According to r2SCAN+rVV10, LaAl2Ge2 (space group #164) has a density of 5.04 g/cm³, an energy above competing phases of -30 meV/atom, a cohesive energy of 4.52 eV/atom and a states at Fermi level of 0.35 per eV per atom.
According to r2SCAN+rVV10, BaZrTeO6 (space group #163) has a density of 5.22 g/cm³, an energy above competing phases of 21 meV/atom and a cohesive energy of 5.67 eV/atom.
According to PBE0, MgTi8Sn7F48 (space group #225) has a density of 2.96 g/cm³ and an energy above competing phases of 31 meV/atom.
According to r²SCAN, Ba2Au3Pb5 (space group Ibam) has a density of 10.46 g/cm³, an energy above competing phases of -4 meV/atom, a cohesive energy of 3.35 eV/atom and a states at Fermi level of 0.35 per eV per atom.
At the r2SCAN+rVV10 level, InGa3Sb4 (space group #215) shows a density of 5.61 g/cm³, an energy above competing phases of 15 meV/atom and a cohesive energy of 3.04 eV/atom.
According to r²SCAN, Pu5Ru2Pt (space group I4/mcm) has a density of 14.71 g/cm³, an energy above competing phases of -15 meV/atom, a cohesive energy of 4.77 eV/atom and a states at Fermi level of 1.91 per eV per atom.
According to r2SCAN+rVV10, Mg3CdTe4 (space group P-4m2) has a density of 4.29 g/cm³, an energy above competing phases of 2 meV/atom and a cohesive energy of 3.00 eV/atom.
At the r²SCAN level, Ba2GaAl (space group #63) shows a density of 4.90 g/cm³, an energy above competing phases of 39 meV/atom, a cohesive energy of 2.97 eV/atom and a states at Fermi level of 0.84 per eV per atom.